DFT results

Nb3Mo3AlSn (R3), (2-1-13) surface; r²SCAN; surface energy σ: 2.48 J/m2
AgAu5 (C2/m), (010) surface; r²SCAN; surface energy σ: 1.03 J/m2
Nd4Sb3 (I-43d); r2SCAN+rVV10 (remark: 4f moments left out); total magnetic moment per atom: 0.00 μB per atom
Ca2Mg2P3 (No. 12); HSE; calculated min. direct gap: 1.30 eV
Ba4Nb2O9 (No. 176), neutral O-site vacancy (VO); r²SCAN; vacancy-induced change in total magnetic moment: 0.00 μ_B
Ta3NbCo2 (Fmm2); r²SCAN; total magnetic moment per atom: 0.00 μB per atom
Pr3BiO6 (R-3), (0001) surface; r²SCAN; E_ad (intact H2, r2SCAN): -0.12 eV
YIn(BO3)2(10-14) surface (No. 148); r2SCAN+rVV10; CBM depth below vacuum (semi-local functional): 2.41 eV; ionisation potential from a semi-local functional: 7.12 eV
ReFe15P64 (No. 5); r²SCAN (remark: the magnetic order is undecided); maximum on-site magnetic moment: 0.39 μ_B; net magnetization: 0.00 T; magnetic energy difference ΔE = E_other − E_FM (lowest-energy other order): -1 meV per magnetic atom
Zr4SiC2(131) surface (No. 63); r²SCAN; surface energy σ: 2.00 J/m2
AgCuZnGeTe4 (No. 82); HSE06+D3; calculated min. direct gap: 0.53 eV; calculated electronic band gap E_g with SOC included: 0.27 eV; ρ: 6.18 g/cc; formation energy ΔE_cp relative to the most competing phases: 30 meV/atom
Zr3CBi (No. 63); r²SCAN; shear modulus G: 65 GPa; modulus of elasticity in tension: 166 GPa
Ba2HoCu2CoO7 (No. 47); r2SCAN+U (remark: 4f moments left out); total magnetic moment per atom: 0.00 μB per atom
Hg3BeTe4 (P-43m); HSE; calculated band gap: 0.85 eV
Zn2Mn2Nb2O9 (No. 165); r²SCAN; maximum on-site magnetic moment: 4.01 μ_B; net magnetization: 0.00 T; magnetic energy difference ΔE = E_other − E_FM (lowest-energy other order): -61 meV per magnetic atom
CeIrZn2(170) surface (No. 63); r²SCAN; surface energy σ: 1.40 J/m2
Pt5S4(10-3) surface (No. 14); r2SCAN+rVV10; surface energy σ: 1.02 J/m2
Y5CS4 (I4/m); r2SCAN+rVV10; shear modulus G: 67 GPa; modulus of elasticity in tension: 166 GPa
SrRu2B2 (No. 139); r²SCAN; E_form of the lowest-energy stoichiometric antisite pair: 3.77 eV
YGe64 (No. 215), Al interstitial defect (Al_i); r²SCAN; change in total magnetization of the cell upon insertion of one Al atom: 0.00 μ_B
TbAgGa2 (No. 63); r²SCAN (remark: 4f moments left out); total magnetic moment per atom: 0.00 μB per atom
Ba2GeTe4 (P21/m), neutral Te vacancy; r2SCAN+rVV10; vacancy-induced change in total magnetic moment: 0.00 μ_B
chalcopyrite LiGaTe2 (No. 122); HSE06+D3; mean atomic volume: 27.9 Å³ per atom
Ti8C3N2 (C2/m); GGA-PBEsol; ρ: 4.85 g/cc; formation energy ΔE_cp relative to the most competing phases: 15 meV/atom; electronic DOS g(E_F): 0.44 per eV per atom